Compound, Case, Method, Remark, Result
nitrogen-on-oxygen substitutional defect in amorphous indium-gallium-zinc oxide (In:Ga:Zn molar ratio of 1:3:2), "at an O site originally bonded to Ga at 1.85 Å, In at 2.09 Å, In at 2.09 Å", HISS, "a learned potential made the glass; not checked against measurements, and a related check on crystals missed; one site in one model", "ΔE for filling V_O with ½N2 (q = 0 → -1, EF = E_CBM, negative if favorable) -0.02 eV; ΔE for filling V_O with ½N2 (q = +2 → -1, EF = E_CBM, negative if favorable) -0.76 eV"
single F-for-O substitution in amorphous-phase In2O3, "at an O site originally bonded to In at 2.12 Å, In at 2.13 Å, In at 2.26 Å, In at 2.36 Å", HSE06 (relaxed in HSE06), a learned potential made the glass; not checked against measurements; one site in one model, "ΔE for filling V_O with ½F2 (q = 0 → +1, EF = E_CBM, negative if favorable) -4.63 eV; ΔE for filling V_O with ½F2 (q = +2 → +1, EF = E_CBM, negative if favorable) -4.22 eV"
N dopant at the O site of amorphous In-Zn-O with cation ratio In:Zn = 1:2, "at an O site originally bonded to Zn at 1.96 Å, Zn at 2.03 Å, In at 2.06 Å, In at 2.46 Å", r2SCAN, "a learned potential made the glass; not checked against measurements, and a related check on crystals missed; one site in one model", "ΔE for filling V_O with ½N2 (q = 0 → -1, EF = E_CBM, negative if favorable) 1.46 eV; ΔE for filling V_O with ½N2 (q = +2 → -1, EF = E_CBM, negative if favorable) -0.14 eV"
N dopant at the O site of amorphous In-Zn-O with cation ratio In:Zn = 1:3, mean over sites, r2SCAN, "a learned potential made the glass; not checked against measurements, and a related check on crystals missed; the sites that gave a value needn't be typical", "ΔE for filling V_O with ½N2 (q = 0 → -1, EF = E_CBM, negative if favorable) 0.60 eV; ΔE for filling V_O with ½N2 (q = +2 → -1, EF = E_CBM, negative if favorable) 1.42 eV"